Calculated properties

With AM05, we obtain for a neutral Al antisite on the In site (Al_In) (site 4 of 4) in In4GaAl2As7 [R3m] (42-atom supercell, elemental reference states) (remark: doubtful: it includes the strain energy of another functional's geometry) a defect formation enthalpy ΔHf of -0.5 eV.
Calculations on the neutral Rh vacancy (V_Rh) (13-fold site) in Rh3Al [P4/mbm] (32-atom supercell, Al-rich conditions) with r2SCAN+SOC (remark: doubtful: it includes the strain energy of another functional's geometry) yield a defect formation enthalpy ΔHf of 1.3 eV.
With GGA-PBEsol, we obtain for neutral interstitial Sb (Sb_i) in LiMnSb [P4/nmm] (24-atom supercell, elemental reference states) (remark: doubtful) a defect formation enthalpy ΔHf of 0.4 eV.
With WC, we obtain for the neutral Ga vacancy (V_Ga) (site 1 of 3) in La2Rh3AuGa4 [P-4m2] (30-atom supercell, elemental reference states) (remark: doubtful: it includes the strain energy of another functional's geometry) a defect formation enthalpy ΔHf of 1.4 eV.
With PET-MAD-S 1.6 (machine-learned potential), we obtain for the neutral Te vacancy (V_Te) in Pt2AgTe3 [P-3m1] (36-atom supercell, elemental reference states) a defect formation enthalpy ΔHf of 2.5 eV.
Calculations on the neutral O vacancy (V_O) (site 2 of 4) in ZnSnO3 [Pnc2] (40-atom supercell, elemental reference states) with r²SCAN yield a defect formation enthalpy ΔHf of 3.7 eV.
With GGA-PBEsol, we obtain for a neutral Sc-on-Y antisite in YScAgIn [F-43m] (32-atom cell, from the pure elements) a defect formation enthalpy ΔHf of 0.1 eV.
With r²SCAN, we obtain for a neutral Zn vacancy (site 4 of 5) in MgZn5S3Te3 [P3m1] (36-atom cell, from the pure elements) a defect formation enthalpy ΔHf of 2.3 eV.